Computed values

amorphous InGaZnO4, H that isn't a hydroxyl's at an O vacancy holding two H (charge +1; with a neutral H atom or a hole on O) / DFT (r2SCAN) (remark: not checked against measurements; a learned potential made the glass; such forms are almost never the stable ones; some sites aren't minima in HSE06; most sites ionize in HSE06) / isotropic ¹H hyperfine coupling (mean over 10 sites): 484 MHz / isotropic ¹H hyperfine coupling (lowest of 10 sites): 5 MHz / isotropic ¹H hyperfine coupling (highest of 10 sites): 861 MHz / scatter (1σ) of the isotropic ¹H hyperfine coupling (over 10 sites): 315 MHz / isotropic ¹H hyperfine coupling (mean over the 4 sites where it's bonded to 1 In and 1 Zn): 522 MHz / isotropic ¹H hyperfine coupling (mean over the 4 sites where it's bonded to 2 Zn): 509 MHz
amorphous Ga-Zn oxide (Ga:Zn = 1:1), H atom (neighbours Ga at 1.60 Å (which has 3 O), Zn at 2.03 Å (4 O); nearest O at 2.52 and 2.71 Å) at an O vacancy holding one H (charge 0; as H on metal; the missing O was bonded to 2 Ga and 1 Zn; nearest metals Zn at 1.9 Å, Ga at 1.9 Å, Ga at 2.3 Å, Zn at 3.3 Å and Ga at 3.3 Å) / HSE06 on r2SCAN geometries (remark: not checked against measurements; a learned potential made the glass; this form is never the stable one in HSE06) / isotropic ¹H hyperfine coupling: 8.9 MHz / principal ¹H hyperfine value (smallest in size): 7.7 MHz / principal ¹H hyperfine value (middle in size): 8.3 MHz / principal ¹H hyperfine value (largest in size): 10.7 MHz
a-Ga-Zn-O (cation ratio Ga:Zn = 5:1), H atom (neighbours Ga at 1.65 Å (which has 3 O), Ga at 1.97 Å (4 O); nearest O at 2.53 and 2.53 Å) at an O vacancy holding one H (charge 0; as H on metal; the missing O was bonded to 2 Ga and 1 Zn; nearest metals Ga at 1.8 Å, Zn at 2.0 Å, Ga at 2.2 Å, Ga at 2.6 Å and Ga at 2.8 Å) / DFT (r2SCAN) (remark: not checked against measurements; a learned potential made the glass; this form is never the stable one in HSE06) / isotropic ¹H hyperfine coupling: 125 MHz / principal ¹H hyperfine value (smallest in size): 120 MHz / principal ¹H hyperfine value (middle in size): 123 MHz / principal ¹H hyperfine value (largest in size): 132 MHz
amorphous Ga-Zn oxide (Ga:Zn = 1:2), H atom (neighbours Zn at 1.62 Å (which has 4 O), Zn at 1.69 Å (3 O); nearest O at 2.20 and 2.65 Å) at interstitial H (charge 0; as H on metal; nearest metals Zn at 1.6 Å, Zn at 1.7 Å, Ga at 2.6 Å, Zn at 2.7 Å and Zn at 2.9 Å) / LAK on r2SCAN geometries (remark: a learned potential made the glass; the structure isn't a minimum in HSE06; this form is never the stable one in HSE06) / isotropic ¹H hyperfine coupling: 275 MHz / principal ¹H hyperfine value (smallest in size): 274 MHz / principal ¹H hyperfine value (middle in size): 275 MHz / principal ¹H hyperfine value (largest in size): 278 MHz
In-Ga-Zn oxide (amorphous, 2:1:1 metal atomic ratio), H atom (neighbours Zn at 1.67 Å (which has 4 O), In at 1.94 Å (4 O); nearest O at 2.53 and 2.73 Å; H at 2.11 Å) at an O vacancy holding two H (charge +1; as two H on metals; the missing O was bonded to 1 In, 1 Ga and 2 Zn; nearest metals In at 1.8 Å, Zn at 2.2 Å, Zn at 2.2 Å, Ga at 2.3 Å and Zn at 3.5 Å) / LAK on r2SCAN geometries (remark: a learned potential made the glass; the structure isn't a minimum in HSE06; this form is never the stable one in HSE06) / isotropic ¹H hyperfine coupling: 452 MHz / principal ¹H hyperfine value (smallest in size): 450 MHz / principal ¹H hyperfine value (middle in size): 452 MHz / principal ¹H hyperfine value (largest in size): 453 MHz
a-In-Ga-O (cation ratio In:Ga = 1:5), H atom (neighbours Ga at 1.88 Å (which has 3 O), In at 2.38 Å (5 O); nearest O at 2.54 and 2.55 Å; H at 0.936 Å) at an O vacancy holding two H (charge +1; as H2; the missing O was bonded to 1 In and 2 Ga; nearest metals Ga at 1.9 Å, Ga at 2.2 Å, In at 2.4 Å, Ga at 3.3 Å and Ga at 3.6 Å) / DFT (r2SCAN) (remark: not checked against measurements; a learned potential made the glass; this form is never the stable one in HSE06) / isotropic ¹H hyperfine coupling: 280 MHz / principal ¹H hyperfine value (smallest in size): 270 MHz / principal ¹H hyperfine value (middle in size): 273 MHz / principal ¹H hyperfine value (largest in size): 296 MHz
In-Ga-Zn oxide (amorphous, 2:1:3 metal atomic ratio), H atom (neighbours In at 1.93 Å (which has 5 O), In at 2.00 Å (5 O); nearest O at 2.54 and 2.59 Å) at an O vacancy holding one H (charge 0; as H on metal; the missing O was bonded to 3 In and 1 Zn; nearest metals In at 2.0 Å, In at 2.1 Å, Zn at 2.4 Å, Zn at 3.2 Å and Zn at 3.2 Å) / DFT (r2SCAN) (remark: not checked against measurements; a learned potential made the glass; it may ionize in a larger cell; this form is never the stable one in HSE06) / isotropic ¹H hyperfine coupling: 17.2 MHz / principal ¹H hyperfine value (smallest in size): 16.5 MHz / principal ¹H hyperfine value (middle in size): 16.6 MHz / principal ¹H hyperfine value (largest in size): 18.5 MHz
amorphous In-Ga oxide (In:Ga = 1:1), H atom (nearest O at 0.968 and 2.16 Å; its O has Ga at 2.15 Å (which has 5 O), Ga at 2.17 Å (5 O), In at 2.31 Å (5 O)) at interstitial H (charge 0; as a hydroxyl; nearest metals Ga at 2.4 Å, Ga at 2.6 Å, In at 2.7 Å, In at 2.8 Å and Ga at 2.8 Å) / DFT (r2SCAN) (remark: not checked against measurements; a learned potential made the glass; this form is never the stable one in HSE06) / isotropic ¹H hyperfine coupling: -6 MHz / principal ¹H hyperfine value (smallest in size): 1.2 MHz / principal ¹H hyperfine value (middle in size): -4.1 MHz / principal ¹H hyperfine value (largest in size): -15.1 MHz
In-Ga-Zn oxide (amorphous, 1:2:1 metal atomic ratio), H atom (neighbours Zn at 1.70 Å (which has 4 O); nearest O at 2.33 and 2.47 Å) with the most spin in its sphere at interstitial H (charge 0; as H on metal; nearest metals Zn at 1.7 Å, Ga at 2.5 Å, Ga at 2.8 Å, Ga at 2.9 Å and In at 2.9 Å) / DFT (r2SCAN) (remark: a learned potential made the glass; this form is never the stable one in HSE06) / isotropic ¹H hyperfine coupling: 1009 MHz / principal ¹H hyperfine value (smallest in size): 1007 MHz / principal ¹H hyperfine value (middle in size): 1009 MHz / principal ¹H hyperfine value (largest in size): 1011 MHz
In-Ga-Zn oxide (amorphous, 1:1:2 metal atomic ratio), H atom (neighbours Zn at 1.80 Å (which has 3 O), Zn at 1.83 Å (4 O); nearest O at 2.32 and 2.42 Å) with the most spin in its sphere at interstitial H (charge 0; as H on metal; nearest metals Zn at 1.8 Å, Zn at 1.8 Å, Ga at 2.5 Å, Zn at 2.9 Å and Zn at 3.0 Å) / DFT (r2SCAN) (remark: a learned potential made the glass; the structure isn't a minimum in HSE06; this form is never the stable one in HSE06) / isotropic ¹H hyperfine coupling: 775 MHz / principal ¹H hyperfine value (smallest in size): 773 MHz / principal ¹H hyperfine value (middle in size): 774 MHz / principal ¹H hyperfine value (largest in size): 778 MHz
amorphous Ga2O3, H atom (neighbours Ga at 1.75 Å (which has 4 O); nearest O at 2.03 and 2.21 Å) at interstitial H (charge 0; as H on metal; nearest metals Ga at 1.8 Å, Ga at 2.2 Å, Ga at 2.6 Å, Ga at 2.8 Å and Ga at 3.4 Å) / HSE06 on r2SCAN geometries (remark: a learned potential made the glass; this form is never the stable one in HSE06) / isotropic ¹H hyperfine coupling: 929 MHz / principal ¹H hyperfine value (smallest in size): 921 MHz / principal ¹H hyperfine value (middle in size): 929 MHz / principal ¹H hyperfine value (largest in size): 938 MHz
a-Ga-Zn-O (cation ratio Ga:Zn = 1:5), H atom (neighbours Zn at 1.58 Å (which has 2 O), Ga at 1.85 Å (4 O); nearest O at 2.48 and 2.56 Å) at an O vacancy holding one H (charge 0; as H on metal; the missing O was bonded to 1 Ga and 3 Zn; nearest metals Ga at 1.7 Å, Zn at 2.1 Å, Zn at 2.1 Å, Zn at 2.5 Å and Ga at 3.2 Å) / HSE06 on r2SCAN geometries (remark: not checked against measurements; a learned potential made the glass; this form is never the stable one in HSE06) / isotropic ¹H hyperfine coupling: 39.1 MHz / principal ¹H hyperfine value (smallest in size): 36.8 MHz / principal ¹H hyperfine value (middle in size): 38.3 MHz / principal ¹H hyperfine value (largest in size): 42.3 MHz
In-Ga-Zn oxide (amorphous, 1:3:6 metal atomic ratio), H atom (neighbours Ga at 1.61 Å (which has 4 O), Zn at 1.81 Å (4 O); nearest O at 2.32 and 2.48 Å) at an O vacancy holding one H (charge 0; as H on metal; the missing O was bonded to 1 Ga and 3 Zn; nearest metals Zn at 1.5 Å, Ga at 2.1 Å, Zn at 2.6 Å, Zn at 3.1 Å and Ga at 3.2 Å) / HSE06 on r2SCAN geometries (remark: not checked against measurements; a learned potential made the glass; this form is never the stable one in HSE06) / isotropic ¹H hyperfine coupling: 7.3 MHz / principal ¹H hyperfine value (smallest in size): 6.0 MHz / principal ¹H hyperfine value (middle in size): 6.5 MHz / principal ¹H hyperfine value (largest in size): 9.5 MHz
a-In-Zn-O (cation ratio In:Zn = 1:3), H atom (neighbours Zn at 1.63 Å (which has 3 O), Zn at 1.86 Å (3 O), In at 2.30 Å (5 O); nearest O at 2.76 and 2.89 Å; H at 1.98 Å) at an O vacancy holding two H (charge +1; as two H on metals; the missing O was bonded to 1 In and 3 Zn; nearest metals Zn at 1.9 Å, Zn at 2.1 Å, Zn at 2.2 Å, In at 2.4 Å and Zn at 3.0 Å) / LAK on r2SCAN geometries (remark: a learned potential made the glass; the structure isn't a minimum in HSE06; this form is never the stable one in HSE06) / isotropic ¹H hyperfine coupling: 194 MHz / principal ¹H hyperfine value (smallest in size): 192 MHz / principal ¹H hyperfine value (middle in size): 193 MHz / principal ¹H hyperfine value (largest in size): 196 MHz
amorphous In-Ga-Zn oxide (In:Ga:Zn = 2:3:1), H atom (neighbours Ga at 1.63 Å (which has 4 O), Ga at 2.00 Å (5 O); nearest O at 2.41 and 2.53 Å) at an O vacancy holding one H (charge 0; as H on metal; the missing O was bonded to 2 In and 2 Ga; nearest metals In at 1.7 Å, Zn at 1.8 Å, Ga at 2.2 Å, Ga at 3.2 Å and Ga at 3.6 Å) / LAK on r2SCAN geometries (remark: not checked against measurements; a learned potential made the glass; it may ionize in a larger cell; this form is never the stable one in HSE06) / isotropic ¹H hyperfine coupling: 26.7 MHz / principal ¹H hyperfine value (smallest in size): 25.6 MHz / principal ¹H hyperfine value (middle in size): 26.0 MHz / principal ¹H hyperfine value (largest in size): 28.5 MHz
In-Ga-Zn oxide (amorphous, 10:1:1 metal atomic ratio), H atom (neighbours In at 1.87 Å (which has 4 O), In at 1.95 Å (4 O); nearest O at 2.76 and 2.82 Å) at an O vacancy holding one H (charge 0; as H on metal; the missing O was bonded to 4 In; nearest metals In at 1.9 Å, In at 2.3 Å, Zn at 2.6 Å, In at 2.8 Å and In at 2.9 Å) / HSE06 on r2SCAN geometries (remark: not checked against measurements; a learned potential made the glass; it may ionize in a larger cell; this form is never the stable one in HSE06) / isotropic ¹H hyperfine coupling: 25 MHz / principal ¹H hyperfine value (smallest in size): 22.8 MHz / principal ¹H hyperfine value (middle in size): 23.2 MHz / principal ¹H hyperfine value (largest in size): 29.0 MHz